DFT results

Calculations on the reaction C10H23OSi* + H* → C10H24OSi at a full inhibitor layer of (dimethylamino)dimethyl(octyl)silane (bound by SiMe2(nOct)(NMe2) + H* → SiC10H23* + C2H7N; 2.7 per nm²) on a-Al₂O₃ (7.2 OH/nm²) (supercell area of 1.11 nm²) with transition-state theory on HSE06-D3(BJ)//r2SCAN+rVV10 (remark: r2SCAN+rVV10 missed its lab check on layers' densities and losses; crowded by its periodic images; one patch of a glass that a learned potential made; the slab has a lower form) yield an Arrhenius activation energy of the forward reaction at 250 °C of 0.30 eV, a base-10 logarithm of the forward rate constant in s⁻¹ at 250 °C of 10.1 and a common logarithm of the rate coefficient for the reverse process (per second) at 250 °C of 12.2.
With transition-state theory on optB88-vdW//r2SCAN+rVV10, we obtain for the reaction C2H5S* + H* → EtSH at a full inhibitor layer of ethanethiol (bound by EtSH + OH* → C2H5S* + H2O; 3.3 per nm²) on a-HfO₂ (6.7 OH/nm²) (supercell area of 1.19 nm²) (remark: r2SCAN+rVV10 missed its lab check on layers' densities and losses; one patch of a glass that a learned potential made; the reference surface relaxed to a lower form) an Arrhenius activation energy of the forward reaction at 250 °C of 0.63 eV, a base-10 logarithm of the forward rate constant in s⁻¹ at 250 °C of 6.5, a common logarithm of the rate coefficient for the reverse process (per second) at 250 °C of 12.4, an Arrhenius desorption energy E_des of the gaseous product, T = 250 °C of 1.44 eV and a base-10 logarithm of the product desorption rate constant in s⁻¹ at 250 °C of 3.4.
Calculations on the reaction C3H9OSi* + H* → C3H10OSi at a full inhibitor layer of (dimethylamino)trimethylsilane (bound by SiMe3(NMe2) + H* → SiC3H9* + C2H7N; 3.0 per nm²) on hydroxylated m-ZrO₂(1̄11) slab carrying 4.5 bridging OH per nm² (supercell area of 1.33 nm²) with transition-state theory on optB88-vdW//r2SCAN+rVV10 (remark: r2SCAN+rVV10 missed its lab check on layers' densities and losses) yield an Arrhenius activation energy of the forward reaction at 250 °C of 0.40 eV, a base-10 logarithm of the forward rate constant in s⁻¹ at 250 °C of 8.3, an Arrhenius desorption energy E_des of the gaseous product, T = 250 °C of 1.45 eV and a base-10 logarithm of the product desorption rate constant in s⁻¹ at 250 °C of 5.1.